DFT results

| Crystal | Space group | Case | Method | Remark | Result |
|---|---|---|---|---|---|
| bare tetragonal SrTiO3(001), TiO2-ended | - | ordered monolayer of the alcohol C10H5F17O (R-OH → RO* + H*, R = 1H,1H,2H,2H-perfluorodecyl, H* on a surface anion) | optB88-vdW on rev-vdW-DF2 geometries | this kind of calculation missed its lab check | energetically most favorable coverage on a per-molecule basis (out of 1.65, 2.2 and 3.3) 1.65 molecules/nm² |
| α-quartz SiO2 | P3221 | P on Si's site next to a vacancy of Si, net spin 2 μB at charge +1 and 1 μB at charge 0 | HISS | - | ΔQ in the one-dimensional configuration coordinate diagram (+1/0) 8.38 amu^½ Å; ΔR_max between charge states +1 and 0 1.20 Å |
| bare NiAl(110) surface | - | ordered monolayer of the carboxylic acid C19H38O2 (R-COOH → RCOO* + ½ H2, R = octadecyl), 3.46 molecules per nm², 2 per cell | optB88-vdW on rev-vdW-DF2 geometries | not checked against measurements; noisy by about 0.05 eV | substrate workfunction (WF) before SAM deposition 4.88 eV |
| freestanding (011)-oriented antipolar Pbca Hf0.5Zr0.5O2 thin film with a thickness of 8 cation layers | - | indexed on a 10.0 × 5.2 × 5.1 Å cell, Hf and Zr in alternate planes, with 3 H2O taken up on each face per 73 Å² cell | r2SCAN+rVV10 | not checked against measurements; sensitive to the arrangement of H | mean d(M–O_3c) on the higher-E_vac face 2.13 Å; avg. O Bader charge (bound to 3 cations, higher-E_vac face) -1.32 e; average bond length of OH bonded to 1 cation on the surface with the higher vacuum level 1.99 Å; mean Bader charge on OH coordinated to 1 cation on the higher-vacuum-level side -0.66 e; mean bond distance of OH bridging 2 cations on the side with the higher vacuum level 2.17 Å; mean QTAIM charge of OH bonded to 2 cations at the surface with the higher vacuum energy level -0.69 e |
| clean m-ZrO2(-111) | - | surface O atom (bonded to 3 Zr, and to Si of the adsorbate; 0.6 Å below the adsorbate-free surface's top heavy atom) beside intact adsorbed SiH3(NiPr2), coverage 0.75 per nm² | r2SCAN on r2SCAN+rVV10 geometries | - | Bader charge on O in the ground state -1.52 e; final-state partial charge on O from Bader analysis, including the charge of the core hole -0.93 e |
| a single Sb adatom at an A step (with a square microfacet) of Pd(111) | - | - | r2SCAN+rVV10 | not checked against measurements; the slab's magnetism may be an artefact | atomic adsorption energy at the ascending step edge, relative to the free atom (negative if bound) -5.544 eV |
| TaN | P-6m2, hexagonal | freestanding 1.3-nm-thick (0001)-oriented thin film, 9 atomic layers, both faces Ta-terminated, with 6.7 F atoms/nm² adsorbed in an ordered layer on the top face | RPBE on rescaled r2SCAN geometries | a slightly lower magnetic state may exist | density of states at the Fermi energy per conductor atom 0.233 states/(eV atom) |
| ferroelectric orthorhombic (Pca2_1) Hf0.5Zr0.5O2(111) sandwiched between short-circuited Ir(111) electrodes | - | 6 cation planes thick, ordered alloy, fcc Ir strained to fit the film, abrupt single-domain model, polarization counted from cubic fluorite, with 1 O added for each outermost cation at its top interface, polarized away from the top interface | r2SCAN+rVV10 | not checked against measurements | electric field in the film perpendicular to the interfaces (positive in the polarisation direction) -6.4 MV/cm |
| zinc blende SiC | - | substitutional cobalt impurity at the silicon site (Co_Si), net spin 3 μB at charge 0 and 4 μB at charge -1, in a metastable form at charge 0 | HISS | the spin is unsure; such values missed their lab check | E(q = 0, Req of q = -1) − E(q = 0, Req of q = 0) 0.30 eV; Huang–Rhys factor in charge state 0, starting from the geometry of charge state -1 4.5; ħΩ (charge 0, 0/-1 configuration coordinate) 57 meV; E(q = -1, Req of q = 0) − E(q = -1, Req of q = -1) 0.32 eV; Huang–Rhys factor in charge state -1, starting from the geometry of charge state 0 4.6; ħΩ (charge -1, 0/-1 configuration coordinate) 60 meV |
| wurtzite Zn0.67Mg0.33O(0001) sandwiched between short-circuited B-terminated ZrB2(0001) electrodes | - | 8 cation planes thick, ordered alloy with zigzag chains of the rarer cation, AlB2-type ZrB2 strained to fit the film, abrupt single-domain model, at the interface that the polarization points away from | r2SCAN+rVV10 | not checked against measurements | vertical distance between the outermost film cations and the electrode's surface plane 2.41 Å; buckling of the interfacial electrode plane 0.43 Å; net Bader charge on the half of the electrode adjacent to the interface 5.05 e/nm²; mean Bader charge q_Bader of the film's outermost O -1.49 e; maximum protrusion of film oxygen beyond the film's outermost cations 0.65 Å |
| regular C-C bond with added H and OH near the interface of SiO2 on the polar faces of 4H-SiC (model 4) | - | 1.1 Å into the 4H-SiC from interface 1, the Si face, (0001), of 4H-SiC against SiO2 | DFT (r2SCAN) | one site in one model; this method missed its lab check | oxygen-hydrogen bond length, charge state 0 0.961 Å; harmonic O-H stretch frequency at charge 0 3788 cm^-1; anharmonic O–H stretching frequency, charge state 0 3599 cm^-1; harmonic O–D stretching frequency, charge state 0 2758 cm^-1; anharmonic O-deuterium stretching vibrational frequency in the 0 charge state 2657 cm^-1 |
| aqueous cleavage of the Si-O bond of Si(OH)3-OH by water (helped by NH4⁺) | - | 3 further explicit waters, etchant at 1 mol/L, associative path | PBE0-D3(BJ)/SMD//B3LYP-D4 | this method missed its lab check; the change with temperature is unreliable | log10 of the reaction rate per bond in 1/s from the Eyring equation at 80 °C with 1 M etchant -1.7 |
| HfF4 (100) surface | - | ligand transfer F* + SiI4 → I* + SiFI3, which hands I to a top Hf atom (originally bonded to 6 F), 1.52 nm² cell | rev-vdW-DF2//r2SCAN+rVV10 | not checked against measurements | pre-reaction adsorption energy, negative for a bound state -0.49 eV; reaction energy to the adsorbed products, referenced to the separated reactants, excluding desorption -0.33 eV; ΔE (separated reactants → separated products, most stable surface structure found) -0.08 eV |
| Sb_i in a-SiBCN:H (8% H) | - | charge 0, mean over cells | DFT (r2SCAN) | not checked against measurements; the glass is a bond-switching model; charge or spin leaves the guest in some cells; the guest binds to a flaw of the glass in some cells; may be too low, as a lower state was found | migration barrier over 10 Å from the lowest-energy site 2.58 eV |
| amorphous In-Ga-Zn oxide (In:Ga:Zn = 5:1:6) | - | In atom (bonded to 5 O; 3.97 Å from the defect) at interstitial H (charge -1; as a hydroxyl; nearest metals Zn at 2.4 Å, Zn at 2.4 Å, In at 2.6 Å, In at 2.7 Å and Ga at 3.1 Å) | LAK on r2SCAN geometries | such values missed their lab check, which had only other elements; a learned potential made the glass; it may ionize in a larger cell; metals trap two of the electrons, and in HSE06 such forms are almost never as stable as charge +1 | quadrupole coupling constant C_Q of ¹¹⁵In 265 MHz |
| the aqueous oxidation of the Si-As bond of SiH2(OH)-AsH2 (a cluster model of arsenic-doped silicon) by ClO⁻ | - | 3 further explicit waters, etchant at 1 mol/L, one-step oxidation | ωB97M-V/SMD//B3LYP-D4 | this method missed its lab check; the change with temperature is unreliable; only the oxidant's O transfer was searched, and its Cl transfer may be much faster | ΔG‡ at 80 °C (maximum rise in G from the reactants or any prior minimum) 46.3 kJ/mol; log10 of the reaction rate per bond in 1/s from the Eyring equation at 80 °C with 1 M etchant 6.0 |
| bare RuO2(110) surface | - | ordered monolayer of the phosphonic acid C12H27O3P (R-PO(OH)2 → RPO3H* + H*, R = dodecyl, H* on a surface anion) | optB88-vdW on rev-vdW-DF2 geometries | not checked against measurements; r2SCAN+rVV10's magnetism here may be an artefact; a small difference, which magnifies errors; at one density or more, not every molecule is bonded to the surface; at one density or more, protons moved, so the layer isn't quite the equation's product; at one density or more, without spin, though the layer may be magnetic; at one density or more, a proton has passed between the heads, so the equation gives their average form | reaction energy per additional molecule as coverage goes from 3.40 to 5.10 nm⁻² (negative if favourable) -2.7 eV |
| monoclinic Ga2O3 | - | substitutional nitrogen impurity at the oxygen site complexed with a substitutional carbon impurity at the oxygen site (N_O–C_O), charge +1, at a 3-fold site of O, C1 symmetry, atom: the defect's N, with 1 C and 2 Ga as neighbours | DFT (r2SCAN) | - | highest local vibrational mode (LVM) frequency with only this atom allowed to move 1028 cm^-1; Einstein wavenumber along the intermediate principal axis (all other atoms fixed) 672 cm^-1; lowest vibrational wavenumber from the single-atom partial Hessian (all other atoms frozen) 412 cm^-1 |
| clean α-Al2O3(1-102) surface | - | ordered monolayer of the amine C18H39N (R-NH2 → RNH2*, R = octadecyl) | r2SCAN+rVV10 on rev-vdW-DF2 geometries | this kind of calculation missed its lab check | optimal packing density in terms of energy per molecule, comparing 2.74 and 4.11 4.11 molecules/nm² |
| polar orthorhombic (Pca21) ZrO2 with Eu on 12.5% of the cation sites and compensating vacancies on 3.12% of the O sites | - | stress-free, one quasi-random Zr28Eu4O62 cell | DFT (r2SCAN) | a more distorted form of the stress-free polar phase is lower | mean static relative permittivity at constant strain 27.3; long-axis (a) static dielectric constant, strain-clamped 21.5; clamped static relative permittivity along b 27.4; ε33^S (static, polar axis c) 33.2 |
| anatase TiO2 supercell of 16 formula units with 1 P substituting for Ti and 1 N for O | - | lowest arrangement found, stress-free, space group P1 | r2SCAN+rVV10 | not checked against measurements | average bond length at the Ti sites 1.939 Å; effective coordination number of Ti 5.7; average bond length at the P sites 1.570 Å; effective coordination number of P 4 |
| glassy ZrF4 | - | reaction Zr* + 4 F* + HI(g) → Zr vacancy + ZrF3I(g) + HF(g) at a top Zr atom (originally bonded to 6 F), 1.39 nm² cell | ωB97M-V//r2SCAN+rVV10 | r2SCAN+rVV10 missed its lab check on which materials etch; one site of one small amorphous model | overall reaction energy per removed atom 3.33 eV |
| bare In0.5Ga0.5As(110) | - | etch step *Ga + *AsH2 + HF(g) → *Ga-F + AsH3(g) (HF turning AsH2 into AsH3, with its F going to Ga; once the site has reacted with 2 HF), 1.46 nm² cell | r2SCAN+rVV10 | not checked against measurements; a better way to the gas may need less; a higher saddle may lie on the way; the alloy is an ordered stand-in; the saddle covers only a later part of the step | overall Ea (max. rise from any state to a later one, incl. desorption) 1.23 eV |
| one argon atom on suspended defect-free monolayer 1H-WSe2 | - | - | RPBE-D3(0) on r2SCAN+rVV10 geometries | r2SCAN+rVV10 missed its lab check on the few such cases measured; bonds of the sheet break open; new bonds form within the sheet | E(in-pore minimum) − E(sheet) − E(free gas) 10.37 eV |